Simulation summary

| Formula | Space group | Case | Theory | Remark | Result |
|---|---|---|---|---|---|
| surface reaction HCHO(ads) → CH2(ads) + O(ads) on Mo(110) precovered with 2.3 ethylcyclopentadienyl groups per nm² | - | cell cross-section 1.75 nm^2 | optB88-vdW//rev-vdW-DF2 | the same calculation in rev-vdW-DF2 missed its lab check on clean surfaces' barriers | activation barrier from the adsorbed reactant 0.47 eV; reverse activation barrier from the separately adsorbed products 1.96 eV |
| amorphous 2:1:3 indium-gallium-zinc oxide | - | Ga atom (bonded to 5 O; 3.63 Å from the defect) at an O vacancy holding one H (charge +1; as H on metal; the missing O was bonded to 1 In and 2 Zn; nearest metals Zn at 1.8 Å, In at 2.0 Å, Zn at 2.6 Å, Zn at 3.4 Å and Zn at 3.4 Å) | DFT (r2SCAN) | such values missed their lab check; a learned potential made the glass | quadrupole coupling C_Q of ⁷¹Ga 15.7 MHz; field-gradient asymmetry η 0.19 |
| hydroxylated (101) face of α-cristobalite SiO2 with 4.9 OH nm⁻² present as single silanols | - | band of the O-H stretch of weakly hydrogen-bonded OH bonded to Si (one mode per cell) at the reacting site after the step O-H* + SiH2I2 → O-SiH2I* + HI, supercell cross-section 1.6 nm² | r2SCAN+rVV10 | such values missed their lab check in r2SCAN+rVV10; the product may have lower forms | harmonic wavenumber 3694 cm-1; harmonic wavenumber with D in place of H 2691 cm-1 |
| zincblende Si0.5Ge0.5 | F-43m, No. 216 | silicon-site cobalt (CoSi), an ordered alloy, charge -1, spin 1, about Cs symmetry, nucleus: Si with 4 Ge at 2.39 to 2.41 Å, 3.96 Å from the atom with the most spin | hybrid DFT (HSE06) | the isotropic part lacks core polarization | isotropic ²⁹Si hyperfine coupling a -8.64 MHz; axial ²⁹Si hyperfine coupling b (A∥ = a + 2b) -0.84 MHz |